First-principles data

| formula | symmetry | system | functional | remark | result |
|---|---|---|---|---|---|
| hydroxylated monoclinic HfO2(-111), with 2.3 terminal OH and 2.3 bridging OH per nm² | - | band of the O-H stretch of hydrogen-bonded OH bonded to two Hf (2 modes per cell) at the reacting site before the step O-H* + MoF6 → O-MoF5* + HF, 1.3 nm² cell | PBEsol | not checked against measurements; other bonds also changed, which the equation doesn't show | I<sub>IR</sub> per cell (E ⊥ surface) 92 km/mol |
| the reaction Si2H6* → SiH3SiH2* + H* on Rh(211) precovered with 5.6 Cl per nm² | - | 1.07 nm² cell | optB88-vdW//rev-vdW-DF2 | the same calculation in rev-vdW-DF2 missed its lab check on clean surfaces' barriers; an adsorbed state may be short-lived; only a state on top of the layer, and a chemisorbed one may have been missed; it may split as it lands; the saddle has no imaginary mode on a rigid slab; the saddle is mainly another motion than the bond's breaking | activation energy from the adsorbed reactant 0.08 eV |
| amorphous ternary oxide containing indium and zinc in a mole ratio of 1 to 3 | - | Zn atom (bonded to 4 O; 3.38 Å from the defect) at an O vacancy holding one H (charge -1; as H on metal; the missing O was bonded to 2 In and 1 Zn; nearest metals Zn at 1.9 Å, In at 2.1 Å, In at 2.2 Å, Zn at 2.6 Å and Zn at 2.9 Å) | r2SCAN | not checked against measurements; a learned potential made the glass; it may ionize in a larger cell; metals trap two of the electrons, and in HSE06 such forms are almost never as stable as charge +1; without the cell's charged background, about 0.2 eV higher per unit of positive charge; with the core hole its sign may differ | initial-state Zn 1s core-level binding energy shift relative to the Zn average in the defect-free film 0.29 eV; Zn 1s binding energy shift in the initial-state approximation, relative to the same atom without the defect 0.10 eV |
| near-interface Si vacancy in Si<sub>2</sub>N<sub>2</sub>O/Si(001) | - | 5.0 Å past interface 2 into silicon, position bonded to 4 Si, electron chemical potential at the Si VBM, atomic chemical potential from Si | r2SCAN | one site in one model; its rebonding leaves an atom further out short of a bond; not converged with the cell's size; not checked against measurements | formation energy of the defect with charge q = +2 3.63 eV |
| SiH<sub>4</sub> adsorbate on Co/Si-terminated CoSi(100) with a preadsorbed Me-amd density of 3.2 nm⁻² | - | 1.56 nm² cell, Me-amd: N,N'-dimethylacetamidinate | optB88-vdW//rev-vdW-DF2 | the same calculation in rev-vdW-DF2 missed its lab check on clean surfaces; it may split as it lands; the layer has a lower arrangement that the search missed | adsorption energy E<sub>ads</sub> (negative = bound) -0.82 eV |
| amorphous AlF<sub>3</sub> | - | reaction Al(TMEDA)* + 3 F* → Al vacancy + AlF3(TMEDA)(g) (TMEDA = tetramethylethylenediamine) at a top Al atom (originally bonded to 5 F), 1.39 nm² supercell | HSE06-D3(BJ)//r²SCAN+rVV10 | not checked against measurements; a state may be metastable; one site of one small amorphous model | E<sub>des</sub> of the etch product 3.78 eV |
| reaction TiCpCl3* + SiI3* → TiCpCl2* + SiClI3* on Si/Ti-terminated C54-TiSi2(131) (axes a < b < c) | - | - | harmonic transition-state theory on r²SCAN+rVV10//rev-vdW-DF2 | the same calculation in rev-vdW-DF2 missed its lab check on barriers; only an estimate, as no saddle converged; a reactant or product has no intact minimum | log₁₀(k<sub>1</sub>/s⁻¹), forward step, per site with θ = 1 for each adsorbed reactant, T = 200 °C -7.6; log₁₀(k<sub>1</sub>/s⁻¹), forward step, per site with θ = 1 for each adsorbed reactant, T = 300 °C -4.1; log₁₀(k<sub>1</sub>/s⁻¹), forward step, per site with θ = 1 for each adsorbed reactant, T = 400 °C -1.7 |
| hydrogen-doped rutile GeO<sub>2</sub> (P42/mnm), 1.04% O-site substitution, 7.5×10²⁰ cm⁻³ | - | neutral dopants in a periodic supercell, undoped r2SCAN lattice parameters, without SOC | LAK on r²SCAN geometries | not checked against measurements; the mass is rough, as the band is strongly mixed | v<sub>doped</sub>/v<sub>undoped</sub> (band velocity at the Fermi surface, supercell folding corrected) 0.67 |
| non-crystalline In–Ga–Zn oxide with [In]:[Ga]:[Zn] = 10:1:1 | - | O atom (bonded to 4 In; 2.77 Å from the defect) at an O vacancy with one H 2.7 Å away (charge -1; as H on metal; the missing O was bonded to 3 In; the metals nearest to the vacant site are Ga at 1.6 Å, In at 2.1 Å, In at 2.1 Å, In at 2.2 Å and In at 3.9 Å) | LAK on r²SCAN geometries | such values missed their lab check; a learned potential made the glass; it may ionize in a larger cell; metals trap two of the electrons, and in HSE06 such forms are almost never as stable as charge +1 | ¹⁷O NMR quadrupolar coupling parameter C_Q 1.86 MHz |
| amorphous In-Ga-Zn oxide (In:Ga:Zn = 2:3:1) | - | In atom (bonded to 6 O; 3.65 Å from the defect) at an O vacancy (charge 0; the missing O was bonded to 3 In; nearest metals In at 1.8 Å, In at 2.0 Å, In at 2.5 Å, Zn at 3.4 Å and Ga at 3.5 Å) | r2SCAN | not checked against measurements; a learned potential made the glass; with the core hole its sign may differ | initial-state In 1s core-level binding energy shift relative to the In average in the defect-free film -0.51 eV; In 1s binding energy shift in the initial-state approximation, relative to the same atom without the defect -0.09 eV |
| β-Si3N4(0001) with 6.0 NH2 and 6.0 NH per nm² | - | etch step (*N)HfF3 + HF(g) + H2O(g) → *NH + HfF4(g) + H2O(g) (HF breaking the last Hf-N back bond, with H2O as the proton's relay; once the site has reacted with 2 HF; Hf in place of the reacting Si atom; the site also has a dative bond to *NH2), 1.50 nm² cell | HSE06-D3(BJ)//r²SCAN+rVV10 with a ωB97M-V cluster correction | r2SCAN+rVV10 missed its lab check on barriers; a higher saddle may lie on the way | reaction barrier measured from the adsorbed initial state 1.18 eV; barrier height relative to the separated reactants -0.26 eV; reverse barrier height measured from the adsorbed product state 1.77 eV; maximum energy increase from any state to any later state along the reaction path, counting desorption 2.74 eV |
| HfZrO<sub>4</sub> | Pc | N<sub>O</sub> center, O position, neighbour shell 2 Hf + 2 Zr averaging 2.19 Å, spin moment 1 μB at q = +4, 0 μB at q = +3 | DD-r²SCAN | it has rearranged away from the named sites; one charge is never the lowest (negative U); the host also self-traps holes; from an extrapolated curve; such barriers missed their lab check, and real ones can be far lower | hole capture barrier E<sub>b</sub> (classical, CCD, initial charge state q = +3) 0.00 eV |
| Ir | Fm-3m | Cl atom adsorption on the (111) surface, unreconstructed vicinal (332) surface, close-packed B-type steps (triangular microfacet), terrace width 12.5 Å, one Cl atom per 8.1 Å of step length | PBEsol | the same calculation in r2SCAN+rVV10 missed its lab check | E<sub>terrace</sub> − E<sub>step</sub> (total energies at the most stable site of each kind, positive if the step is preferred) 0.58 eV; change in step energy per unit length on moving Cl from the terrace to the step -71 meV/Å; log₁₀(θ<sub>step</sub>/θ<sub>terrace</sub>) for the most favorable step and terrace sites in the dilute Boltzmann limit at 25 °C 9.8; log₁₀(θ<sub>step</sub>/θ<sub>terrace</sub>) for the most favorable step and terrace sites in the dilute Boltzmann limit at 200 °C 6.2; log₁₀(θ<sub>step</sub>/θ<sub>terrace</sub>) for the most favorable step and terrace sites in the dilute Boltzmann limit at 400 °C 4.4 |
| FeSi<sub>2</sub> | P4/mmm | randomly distributed Si vacancies, Mott two-current model, 6.2 in every 100 lattice sites, equivalent to 9% of Si sites, spins initialized ferromagnetically, lattice vibrations neglected, direction-averaged | LDA + Kubo-Greenwood on PBEsol geometries | spin mixing could raise it; may be somewhat high, as the method gives the perfect crystal a resistivity too; the host has few or slow carriers, so it may be off severalfold; not fully relaxed | residual (zero-temperature) resistivity 147 uOhm cm; residual electrical resistivity normalized by defect concentration 24 μΩ cm per % of sites |
| 2 added Cl at a regular Si-Si bond near the nitridated SiO<sub>2</sub>/Si(001) interface | - | 1.2 Å deep in Si, measured from interface 1 | HSE06 | one site in one model; the defect moves or rebonds away from this site; not checked against measurements | total binding energy with respect to 2 isolated Cl atoms (positive = stable), with the charge state held at 0 3.26 eV; binding energy relative to 2 atomic Cl (positive if bound), E<sub>F</sub> = 0 at the Si VBM 3.26 eV; binding energy w.r.t. 2 gas-phase Cl atoms (positive when bound), mid-gap Fermi level of Si 3.26 eV |
| near-interface Si dangling bond with three Si back-bonds at HfO<sub>2</sub>/Si(001) | - | 0.6 Å into the Si from interface 1, the upper (001) face of Si against HfO2, total charge 0, reaction: Si• + NH3 → Si-NH2 + H | RPBE | one path at one site in one model; the bonds that change differ from those named; the released atom ends up bonded, not free; not checked against measurements | TS energy referenced to the separated reactants, neutral dangling bond and gas-phase NH<sub>3</sub> 2.32 eV |
| reaction Ni(iPr-dad)2* → Ni(CH3CH(CH3)NCHCHNC(CH3)CH3)(iPr-dad)* + H* on Ni/Si-terminated NiSi(111) precovered with 7.8 Ni per nm² | - | 1.54 nm² cell, iPr-dad: 1,4-diisopropyl-1,4-diazabutadiene | r²SCAN+rVV10//rev-vdW-DF2 | the same calculation in rev-vdW-DF2 missed its lab check on clean surfaces' barriers; the barrier may be too high, as the path starts above the reactants' lowest state; it binds differently on the clean surface | E<sub>TS</sub>(covered) − E<sub>TS</sub>(clean), both relative to the gas phase -0.37 eV |
| single Al adatom at an A-type step on Al(111) with Ti in every other edge site | - | - | RPBE | probably depends on the cell's size; the slab's magnetism may be an artefact; the added element's arrangement is assumed | step attachment energy at the ascending step edge, relative to the terrace (negative if bound to the step) -0.718 eV |
| alpha-quartz SiO<sub>2</sub> | P3<sub>2</sub>21 | Ge<sub>Si</sub>-V<sub>O</sub> pair, net spin moment: 1 μB for charge +1, 0 μB for charge 0, metastable defect configuration for charge +1 | HSE06 | one charge is never the lowest (negative U); such values missed their lab check | reorganization energy in charge state +1, from the optimized geometry of charge state 0 1.34 eV; Huang–Rhys factor S for relaxation in charge state +1 from the geometry of charge state 0 44; ħΩ (charge +1, +1/0 configuration coordinate) 24 meV; reorganization energy in charge state 0, from the optimized geometry of charge state +1 2.30 eV; Huang–Rhys factor S for relaxation in charge state 0 from the geometry of charge state +1 47; ħΩ (charge 0, +1/0 configuration coordinate) 44 meV |
| otherwise H-terminated Si(110) | - | band of the Ge-H stretch of GeH bonded to Ge and two Si (one mode per cell) at the reacting site after the step BH3(g) → BH2* + H* (at two bonded surface atoms (bare Ge and bare Ge)), 1.3 nm² surface cell | r²SCAN+rVV10 | the product may have lower forms | harmonic vibrational wavenumber ν̃ 2062 cm-1; anharmonic wavenumber estimated from a Morse potential 1982 cm-1; harmonic frequency with H replaced by D 1468 cm-1 |
| Pb2ZrTiO6 | R3m | Co on Zr's site | r2SCAN | this charge state isn't settled | shortest Co–O bond length, q = -1 1.89 Å; off-center distance of the Co dopant, charge state -1 0.24 Å; shortest Co–O bond length, q = -2 2.01 Å; off-center distance of the Co dopant, charge state -2 0.12 Å; shortest Co–O bond length, q = -3 2.08 Å; off-center distance of the Co dopant, charge state -3 0.19 Å |
| sapphire (Al<sub>2</sub>O<sub>3</sub>) | - | Mg<sub>Al</sub>-Si<sub>Al</sub> pair, charge -1, spin 1/2, about C1 symmetry, nucleus: O with 3 Al at 1.80 to 1.92 Å, 2.34 Å from the atom with the most spin | HSE06 | this charge is never the stable one | ¹⁷O isotropic hyperfine coupling constant -102 MHz; ¹⁷O dipolar hyperfine coupling T (A∥ = a<sub>iso</sub> + 2T) -12.1 MHz; nuclear quadrupole coupling constant of ¹⁷O 2.43 MHz; η<sub>Q</sub> 0.72; local spin population from Voronoi analysis 0.089 electrons; site-projected net spin of s character (PAW sphere) 0.011 electrons |
| reactant-side complex (gas-phase ligand exchange, IrH<sub>2</sub>F<sub>4</sub> + SiH<sub>4</sub> → IrH<sub>3</sub>F<sub>3</sub> + SiH<sub>3</sub>F) | - | in the doublet electronic state | ωB97X-D3(BJ) | - | d(Si–F) for the bond formed by the reaction 1.75 Å; Mayer bond order of the Si–F bond formed in the reaction 0.68 |
| Pt | Fm-3m | loosely packed step along the [11-2] direction on the (111) facet, not reconstructed, height of one monolayer | PBEsol | not checked against measurements; fitted to a few narrow terraces | step interaction parameter A (E<sub>int</sub>/L = A/w² for step length L and terrace width w) 1424 meV Å |
| short-circuited metal/ferroelectric/metal stack of wurtzite Al<sub>0.67</sub>Sc<sub>0.33</sub>N (0001) on W(110), topped by Al(111) | - | 8 cation planes thick, ordered alloy with zigzag chains of the rarer cation, bcc W and fcc Al strained to fit the film, abrupt single-domain model | PBEsol on r²SCAN+rVV10 geometries | not checked against measurements; an electrode reconstructed; such voltages were far off in lab checks, mostly with the wrong sign | V<sub>built</sub>-in (top-electrode minus bottom-electrode electron barrier, zero electric displacement) -0.14 V |
| O vacancy with added H near the interface of SiO<sub>2</sub> on the polar faces of 4H-SiC | - | 3.1 Å into the amorphous SiO<sub>2</sub> from interface 1, the Si face (0001) of 4H-SiC against SiO<sub>2</sub> | r2SCAN | one site in one model; not checked against measurements | defect passivation energy (products minus reactants) for a molecular H<sub>2</sub> reservoir, with E<sub>F</sub> midway between the VBM and CBM of 4H-SiC -0.25 eV |
| clean GaAs(110) with adsorbed MoCl<sub>5</sub> | - | not dissociated, surface concentration 0.74E14 cm-2 | r²SCAN+rVV10 | this method missed its lab check; partly dissociated, with a bond stretched by over 18% | adsorption energy (negative if bound) -2.14 eV |
| RuTi | Pm-3m | La<sub>Ru</sub> center | optB86b-vdW on r²SCAN geometries | not checked against measurements; may not be converged with the cell's size | solution energy of La relative to bulk La and bulk Ru 5.37 eV |
| polar Pca2₁ HfO<sub>2</sub> with cation-site fractions of 3.12% Mg and 6.25% Ta | - | fully relaxed, one Hf<sub>29</sub>Ta<sub>2</sub>MgO<sub>64</sub> SQS, uniform switching through the tetragonal P4_2/nmc structure | r²SCAN+rVV10 | - | V/N<sub>cation</sub> at the transition state 33.14 Å³; calculated VBM–CBM gap (at the transition state) 4.41 eV |
| bare ruthenium (0001) substrate | - | band of the bend of CH bonded to two C and N (the higher in wavenumber of 2 such; 2 modes per cell) at the reacting site after the step SiH3(NiPr2) → SiH3* + NiPr2*, 1.0 nm² surface cell | PBEsol | such values missed their lab check in r2SCAN+rVV10; the product may have lower forms | intensity-weighted band centre (harmonic) 1264 cm-1 |
| wurtzite GaN | P63mc | Fe on Ga's site next to interstitial Li, charge +1, spin 5/2, about Cs symmetry, nucleus: Fe with 4 N at 1.96 to 1.99 Å, part of the defect and with the most spin | HSE06 | transition-metal guests' couplings missed their lab check; the orbital term is left out, and may be large | isotropic ⁵⁷Fe hyperfine coupling constant A<sub>iso</sub> -15.6 MHz; anisotropic ⁵⁷Fe hyperfine coupling constant b (A∥ = a + 2b) 0.04 MHz |
| clean Nb(110) slab | - | etch step CH3F(g) → CH3 (on 3 Nb) + F (on 3 Nb) (CH3F breaking its C-F bond), 1.23 nm² supercell | RPBE//r²SCAN+rVV10 | not checked against measurements | reaction barrier with respect to the adsorbed reactant 0.56 eV; TS energy relative to separated reactants 0.63 eV; reverse activation energy 3.21 eV; E<sub>a</sub>,overall (largest rise from any state to a later one) 0.63 eV |